DFT results

SnWGe₂O₈ [P2/m, no. 10] by DFT (PBEsol) => mean density of states in a window of roughly ±0.4 eV centred on EF 0.214 states/eV per atom
AuAg9In2 [Cmmm] by PBE+D3(BJ) => mean density of states in a window of roughly ±0.4 eV centred on EF 0.293 states/eV per atom
Mo₂Ta₂SeTe₇ [Pm, no. 6], +2.25% (001) biaxial strain, out-of-plane dimension fixed by r2SCAN+rVV10 => mean density of states in a window of roughly ±0.4 eV centred on EF 0.445 states/eV per atom, energy relative to the unstrained structure 12.25 meV per atom, average in-plane stress (tensile positive) 3.307 GPa
MoTiHf₂Si₂ [P2₁/m, no. 11], -2.4% (010) biaxial strain by DFT (PBE) => mean density of states in a window of roughly ±0.4 eV centred on EF 0.588 states/eV per atom, spin polarization near EF -8.91 %, largest single-site spin moment (m_max) 0.324 μB, energy relative to the unstrained structure 15.89 meV per atom, average in-plane stress (tensile positive) -6.068 GPa
Sn₃HfSe₈ [P-4m2, no. 115], under 2 GPa pressure by PBE+D3(BJ) (remark: doubtful: the average over energy may be far from the value at the Fermi level itself, and can even change the other way) => mean density of states in a window of roughly ±0.4 eV centred on EF 0.244 states/eV per atom
TiZrHfN₃ [P-6m2, no. 187], +0.5% (0001) biaxial strain by DFT (PBE) => mean density of states in a window of roughly ±0.4 eV centred on EF 0.300 states/eV per atom, energy relative to the unstrained structure 0.944 meV per atom, average in-plane stress (tensile positive) 2.960 GPa
Bi₂Y [Cmce, no. 64], sheared by +1.8% between the [001] and [100] axes by rSCAN => mean density of states in a window of roughly ±0.4 eV centred on EF 0.380 states/eV per atom
ZnLi [P4₂/mmc, no. 131] by DFT (PBEsol) => mean density of states in a window of roughly ±0.4 eV centred on EF 0.306 states/eV per atom, relative energy vs. Fd-3m ordering 40.71 meV per atom
ordered MoSe₀.₇₅Te₁.₂₅ [Pm, no. 6] by PBE+D3(BJ) => mean density of states in a window of roughly ±0.4 eV centred on EF 0.343 states/eV per atom
Mo3VSe8 [Pmm2], +1.5% shear strain between [001] and [010] by PBE+D2 => mean density of states in a window of roughly ±0.4 eV centred on EF 0.284 states/eV per atom
Mo₂CrTi₃N₆ [P-6, no. 174], +1.5% (0001) biaxial strain by AM05 => mean density of states in a window of roughly ±0.4 eV centred on EF 0.320 states/eV per atom, spin polarization near EF 15.40 %, largest single-site spin moment (m_max) 0.329 μB, energy relative to the unstrained structure 8.379 meV per atom, average in-plane stress (tensile positive) 9.082 GPa
Ni₆GeSi₅ [Pmm2, no. 25], -3.6% (001) biaxial strain by DFT-LDA => mean density of states in a window of roughly ±0.4 eV centred on EF 0.273 states/eV per atom
MoNbN2 [P3m1], at 10 GPa by r2SCAN+rVV10 => mean density of states in a window of roughly ±0.4 eV centred on EF 0.541 states/eV per atom
orthorhombic PtSi [Pnma, no. 62] by DFT (PBEsol) => mean density of states in a window of roughly ±0.4 eV centred on EF 0.243 states/eV per atom
VTiSi₄ [P2₁/m, no. 11] by DFT-LDA => mean density of states in a window of roughly ±0.4 eV centred on EF 0.511 states/eV per atom
Mo₂WTaSe₈ [P3m1, no. 156], -2% (0001) biaxial strain by optB88-vdW => mean density of states in a window of roughly ±0.4 eV centred on EF 0.218 states/eV per atom